Task: estimate the DFT-r2SCAN result for a (010) slab of Sr2Si3 (Cmcm).
Answer: WF 1.9 eV

Task: estimate the r²SCANh result for N-phase sodium niobium oxide.
Answer: static k value 37
When NaNbO3 (perovskite, Pbcm) is measured, the static permittivity is 350.

Q: What does DFT-HSE06 give for Ba2InSbO6 (Fm-3m)?
A: The mean atomic volume is 14 Å³ per atom.

Q: What does the bands' velocities (r²SCAN, with PBEsol's spin-orbit correction) give for Hf3C2N (P-3m1)?
A: The Drude plasma frequency from r2SCAN, SOC-corrected where applicable is 5.45 eV.

Q: What does DFT-HSE06 give for Tl2Ag2HfTe4 (C2/m)?
A: The formation energy is -0.5 eV per atom.

Q: What does r²SCAN with the coupling to phonons give for La2Ni4ZnSi3 (P-4m2)?
A: The electronic specific heat coefficient γ calculated with r2SCAN is 16.70 mJ/(mol K²).

Task: estimate the DFT-r2SCAN result for Ta6Zn7 (R-3m).
Answer: λ⟨ω²⟩ 79 meV² and Allen-Dynes logarithmic average frequency ω_ln calculated with the r2SCAN functional 15.8 meV

Q: What does Boltzmann equation in r²SCAN give for CdZn2S3 (Cc)?
A: The κ_ph anisotropy ratio (max/min, 300 K, r2SCAN-BTE) is 1.14, the smallest eigenvalue of the κ_L tensor at 300 K (r2SCAN-BTE) is 9.96 W/(m K), the mean phonon Γ/ω (r2SCAN, 300 K) is 1.4 % and the BTE-calculated mean phonon thermal conductivity κ_ph at 300 K using the r²SCAN functional is 10.60 W/(m K).

Task: estimate the DFT-HSE06 result for Ag2SnCl6 (Pnnm).
Answer: formation energy -0.9 eV per atom

Task: estimate the Boltzmann equation in r²SCAN, with Hg's mass set to 112.4 result for Cu2HgIn2S5 (Cm) (temperature: 300, mass of: Hg, mass: 112.4) (remark: without scattering by electrons).
Answer: r2SCAN lattice thermal conductivity κ_lat in the b direction at 300 K from the Boltzmann transport equation with one element's mass altered 2.62 W/(m K) and c-axis lattice thermal conductivity at 300 K from the Boltzmann transport equation in r2SCAN with the atomic mass of one element altered 1.74 W/(m K)

Task: estimate the Boltzmann equation in r²SCAN+rVV10 result for Cd2TeS (R3m).
Answer: κ_ph anisotropy ratio (max/min, 300 K, r2SCAN-BTE) 1.15, smallest eigenvalue of the κ_L tensor at 300 K (r2SCAN-BTE) 3.24 W/(m K), mean relative phonon linewidth at 300 K (dispersion-corrected r2SCAN) 2.4 % and BTE-calculated mean phonon thermal conductivity κ_ph at 300 K using the r²SCAN functional 3.56 W/(m K)

Q: What does r²SCAN+U give for Mg2NiTa2O8 (C2/c)?
A: The bulk modulus K is 160 GPa.

Task: estimate the DFT-r2SCAN result for Hf6C5N (C2/m).
Answer: total magnetic moment per atom 0.0 μ_B/atom

Q: What does DFT-HSE06 give for SrI4 (P-1)?
A: The theoretical direct band gap is 2.45 eV and the theoretical band gap with SOC is 2.23 eV.

Q: What does r²SCAN+rVV10 give for Zn5Te4Se (I-4)?
A: The bulk modulus K is 55 GPa.

Task: estimate the isotropic Eliashberg theory in r²SCAN result for TiTa2Mo (Immm).
Answer: isotropic Eliashberg T_c (r2SCAN) 4.0 K

Task: estimate the DFT-r2SCAN result for AgMgInSe3 (C222).
Answer: calculated density 4.89 g/cc, energy above the convex hull of competing phases 13 meV per atom and cohesion energy 3.26 eV per atom

Task: estimate the DFT-r2SCAN result for Li3BaP2 (C2/m).
Answer: electron-phonon coupling strength calculated with r2SCAN at a hole concentration of 0.1 per atom 0.43, logarithmic average frequency of the Eliashberg function α²F(ω) from r2SCAN with 0.1 doped holes per atom 16.2 meV, r2SCAN-based critical temperature for superconductivity in anisotropic theory under p-type doping of 0.1 holes per atom 1.1 K and SC transition temperature (r2SCAN, hole-doped, 0.1 h⁺/atom) 1.0 K

Q: What does DFT-r2SCAN give for Sc4Mg3Co (P4/mmm) (remark: the magnetic order is undecided)?
A: The total magnetic moment per atom is 0.1 μ_B/atom.

Task: estimate the DFT-r2SCAN result for HoCoGe3 (Cmmm).
Answer: mean atomic volume 18 Å³ per atom

Q: What does Boltzmann equation in r²SCAN, with Cu's mass set to 27 give for chalcopyrite copper aluminum sulfide (temperature: 300, mass of: Cu, mass: 27.0)?
A: The relative coherence contribution to the lattice thermal conductivity at 300 K (BTE, r2SCAN, one element's mass changed) is 1.00 %, the four-phonon contribution to the total scattering rate of heat-carrying phonons at 300 K with one element's mass modified (BTE, r2SCAN) is 13.0 %, the phonon mean free path at 50% cumulative lattice thermal conductivity at 300 K (BTE, r2SCAN, one element's mass changed) is 202.0 nm, the lattice thermal conductivity along the a axis at 300 K from the Boltzmann transport equation in r2SCAN with the atomic mass of one element changed is 12.64 W/(m K), the r2SCAN lattice thermal conductivity κ_lat in the b direction at 300 K from the Boltzmann transport equation with one element's mass altered is 12.64 W/(m K) and the c-axis lattice thermal conductivity at 300 K from the Boltzmann transport equation in r2SCAN with the atomic mass of one element altered is 13.44 W/(m K).

Task: estimate the DFT-r2SCAN result for a (10-11) slab of Ti4AlBN2 (P6_3/mmc).
Answer: surface formation energy 2.0 J m-2

Task: estimate the DFT-r2SCAN result for Ni2ZrGe (P6_3/mmc).
Answer: mean atomic volume 14 Å³ per atom

Q: What does DFT-r2SCAN give for Ti4ON3 (Pm-3m)?
A: The G is 177 GPa and the Young's modulus is 440 GPa.

Q: What does DFT-r2SCAN give for GdZn2 (Imma)?
A: The mean atomic volume is 20 Å³ per atom.

Q: What does r²SCAN+rVV10 give for Al4SiO8 (C2/m)?
A: The calculated density is 3.57 g/cc, the energy above the convex hull of competing phases is 67 meV per atom and the cohesion energy is 6.51 eV per atom.
When Al4.8Si1.2O9.6 (alloy, mullite, Pbam) is measured, the density is 3.12 g/cm³ (single crystal, X-ray density).

Q: What does Boltzmann equation in r²SCAN give for BeCdSn2As4 (I-4)?
A: The κ_ph anisotropy ratio (max/min, 300 K, r2SCAN-BTE) is 1.17, the smallest eigenvalue of the κ_L tensor at 300 K (r2SCAN-BTE) is 11.17 W/(m K), the mean phonon Γ/ω (r2SCAN, 300 K) is 0.5 % and the BTE-calculated mean phonon thermal conductivity κ_ph at 300 K using the r²SCAN functional is 12.41 W/(m K).

Q: What does DFT-HSE06 give for monazite-type bismuth(III) phosphate (P2_1/c) (temperature: 300)?
A: The lattice thermal conductivity along the c axis at 300 K (BTE, HSE06) is 1.33 W/(m K).

Q: What does r²SCAN+U give for Li2BiNi3O8 (R-3)?
A: The calculated density is 5.86 g/cc and the energy above the convex hull of competing phases is 24 meV per atom.

Task: estimate the DFT-r2SCAN result for GGG (gadolinium gallium garnet).
Answer: formation energy -2.8 eV per atom

Q: What does DFT-PBEsol give for Rb3Au4 (Cmcm) (wavelength: 1770, thickness: 10)?
A: The b* value is 8, the chroma in the L*a*b* color space is 8, the α_sol (flat surface) is 57 %, the T_vis (daylight, 10 nm thick film) is 53 %, the bandwidth of hyperbolic dispersion is 0.00 eV and the absolute reflectance anisotropy between polarizations at 1770 nm is 41 points.

Q: What does r²SCAN+rVV10, quasi-harmonic to first order give for chalcopyrite CuAlSe2 (I-42d)?
A: The average linear thermal expansion coefficient from 300 to 1000 K calculated with r2SCAN is 8.4 ppm/K, the constant-volume thermal pressure coefficient at 300 K from the r2SCAN functional is 1.70 MPa/K, the Grüneisen γ (300 K, r²SCAN) is 0.96, the r²SCAN orientation-averaged coefficient of linear thermal expansion at 300 K is 7.7 ppm/K, the r2SCAN a-axis CTE at 300 K is 9.2 ppm/K and the r2SCAN b-axis CTE at 300 K is 9.2 ppm/K.